Computed values

bare Co(0001), HfCl4 adsorbed on a full inhibitor layer of bis(dimethylamino)dimethylsilane (bound by SiMe2(NMe2)2 → SiC6H17N2* + ½ H2; 0.7 per nm²), 1.47 nm² cell by r²SCAN+rVV10 → d_min(Hf_molecule–Co_surface) 2.39 Å, d_min(Cl_molecule–Co_surface) 2.44 Å, height of the precursor Hf atom above the topmost heavy atom of the undisturbed layer -2.3 Å, adsorbate net charge from Bader analysis -0.55 e